First-principles data

Crystal & Space group & Case & Method & Remark & log₁₀ c$_{v}$ for 50% C trapping at 100 °C (c$_{v}$ in vacancies per host atom) & log₁₀ c$_{v}$ for 50% C trapping at 400 °C (c$_{v}$ in vacancies per host atom) & log₁₀ c$_{v}$ for 50% C trapping at 800 °C (c$_{v}$ in vacancies per host atom) \\
\hline
nickel monosilicide & Pnma & bound C–vacancy pair, with the vacancy on the Ni site, & DFT-r2SCAN & not checked against measurements & -25.5 & -14.1 & -8.8 \\